According to r²SCAN+SOC, Hf4GePN2(11-20) [P-6m2] (6.6 Å film) has an E_vac − E_F of 3.76 eV.
At the r²SCAN level, C14 Laves phase YbCd2 shows an a of 5.961 Å, a lattice constant c of 9.426 Å, a crystallographic density D_x of 9.111 g/cm^3, an average nearest-neighbor distance of 3.069 Å and a shortest interatomic distance of 2.909 Å. As measured, YbCd2 (P63/mmc) has a = 5.991, c = 9.596 Å (MgZn2 type (C14)).
According to rMS-RPBEl, La2PdAgGe2(11-20) [P-6m2] (11.0 Å film) has a calculated E_g of 0.00 eV.
At the GGA-PBEsol level, a neutral native indium interstitial (In_i) in InAs (indium arsenide) [P42/mnm] (32-atom cell, In-rich) (remark: doubtful) shows a formation enthalpy of 1.10 eV.
At the r²SCAN level, a neutral selenium vacancy (V_Se) in Pb7SnS6Se2 [P2/m] (32-atom cell) shows an average outward relaxation of the first-neighbor shell around the defect of -0.134 Å and a maximum atomic displacement in the host lattice of 0.321 Å.
According to HISS+SOC, In2AlAs2Sb(100) [I-4m2] (4.3 Å film) has an E_vac − E_VBM of 5.35 eV.
At the r²SCAN+SOC level, substitutional calcium on the magnesium site (Ca_Mg) in MgTiZn6 [P4/mmm] (1 in 4) (remark: doubtful: it includes the strain energy of another functional's geometry) shows a substitutional energy of 0.31 eV.
According to r²SCAN+D3(BJ), Cu substituting for Mg in ilmenite-type MgGeO3 [R-3] (1 in 8) has a net μ_spin per cell of 1 Bohr magnetons and a maximum spin magnetic moment on a single atom of 0.685 Bohr magnetons.
At the vdW-DF-cx level, Ge2SnCl4F4 [C2/m] shows a reciprocal of the direction-averaged inverse hole effective mass of 0.780 m0 and a ΔH_mix relative to Ge2SnF8 (C2/m) and Ge2SnCl8 (C2/m) of 16.61 meV per atom.
According to r²SCAN0, substitutional oxygen on the sulfur site (O_S) in CuAu-ordered copper aluminum disulfide (1 in 32) has a calculated maximum gap around the Fermi energy of 3.696 eV and a calculated occupied-unoccupied gap of 3.696 eV. Experiment gives undoped CuAlS2 (chalcopyrite, I-42d) a band gap of 3.49 eV (direct).
According to DFT-LDA, RuPdGa2(110) [P4/mmm] (4.3 Å film) has an E_vac − E_F of 4.93 eV.
According to r²SCAN, PdNi2Sn4(110) [C2/m] (3.9 Å film) has a γ_surf of 1.06 J/m2.